First-principles data

formula  symmetry  system  experimental value  method  result
ZnBeTe2  I-42d  -  -  the RPA on the bulk modulus (on r2SCAN's orbitals)  random phase approximation (RPA) bulk modulus B 56.6 GPa
Co3GaSn2  P6/mmm  -  -  r2SCAN  ρ 8.23 g/cm3; ΔE vs. competing phases 75 meV per atom; atomisation energy per atom 3.91 eV per atom; density of states at the Fermi level 0.39 per eV per atom
Ti3MoIr2  Cmmm  -  -  r2SCAN  ρ 11.54 g/cm3; ΔE vs. competing phases -9 meV per atom; atomisation energy per atom 6.47 eV per atom; density of states at the Fermi level 0.37 per eV per atom
Y2Co2Al  Immm  -  -  r2SCAN  ρ 5.60 g/cm3; ΔE vs. competing phases 9 meV per atom; atomisation energy per atom 4.53 eV per atom; density of states at the Fermi level 0.42 per eV per atom
TiRu3Be8  P3m1  compare: mixture  -  RPBE  RPBE equilibrium volume 9.96 Å^3/atom; formation energy computed using the RPBE functional -0.424 eV per atom
SrNiH6  R-3m  -  -  r2SCAN  volume 9.4 Å^3/atom
Mg4ZnO5  C2/m  -  -  r2SCAN  volume 9.4 Å^3/atom
α-molybdenum digermanide  -  -  -  r2SCAN  modulus of elasticity in shear 125 GPa; E 301 GPa
spinel CoFe2O4  Fd-3m  -  bulk modulus 185.7 GPa  r2SCAN+U  B0 183 GPa
cubic cesium perchlorate  F-43m  -  CsClO4 (Pnma): bulk modulus 15 GPa  r2SCAN  B0 14 GPa
Bi2(SO3)2(SO4)  C2/c  -  -  HSE06  volume 14.5 Å^3/atom
Ba3CrO6  Cmc21  -  -  HSE06  volume 20.6 Å^3/atom